DFT results

Q: What does DFT-LDA give for Al4P2AsSb (space group I-4)?
A: The ΔHf is -0.43 eV per atom.

Q: What does r2SCAN+D4 give for the indium gallium aluminum arsenide InGa3Al2As6 (space group P3m1) (remark: doubtful: it includes the strain energy of another functional's geometry)?
A: The ΔHf is -0.46 eV per atom.

Task: estimate the DFT-LDA result for the silver lead phosphide AgPbP (space group R3m).
Answer: ΔHf 0.37 eV per atom

Q: What does r2SCAN meta-GGA give for Sr3Au2Mg2P4 (space group P-3m1)?
A: The ΔHf is -1.10 eV per atom.

Q: What does MACE-MPA-0 (machine-learned potential) give for Cd4 S2 Sn1 Te3 (space group R3m)?
A: The ΔHf is -0.41 eV per atom.

Q: What does RPA@r2SCAN give for CaH2 (calcium dihydride) (space group P42/mnm)?
A: The ΔHf is -0.54 eV per atom.
Measurements on CaH2 (orthorhombic, C29 type, Pnma) find a formation enthalpy of -45.1 kcal/mol, or -0.652 eV/atom.

Task: estimate the DFT (PBEsol) result for intermetallic TaIr2In (space group I4/mmm).
Answer: ΔHf -0.37 eV per atom

Task: estimate the r2SCAN+rVV10 result for intermetallic V2Pt (space group Fmmm).
Answer: ΔHf -0.38 eV per atom